Within LC-ωPBE, FHMg₄N₂ in Imma, #74 (remark: doubtful: it includes the strain energy of another functional's geometry) is found to have an energy of mixing from Mg2NF and Mg2NH in the Fd-3m structure of 3.566 meV/atom.